First-principles data

PBEsol gives Pb5SSe3Te (I4mm) (remark: doubtful: the gap is so narrow that the bands may be inverted) a m_e* of 0.53 mₑ.
optB88-vdW gives Hf4ZrS4Se6 (Cm) (remark: doubtful) a m_e* of 0.59 mₑ.
PBEsol+D3(BJ) predicts that HgZn4S4Se (Imm2) has a m_e* of 0.13 mₑ.
r2SCAN predicts that a sheet of CaTlBr3 (P21/m) (2 layers) (remark: doubtful) has a m_e* of 0.89 mₑ.